Simulation summary

[r²SCAN] Nb2V2CN3 (space group Imm2): density of states within about 0.2 eV of the Fermi level = 0.496 states/eV per atom
[GGA-PBEsol] Si2CGe (space group No. 156): density of states within about 0.2 eV of the Fermi level = 0.234 states/eV per atom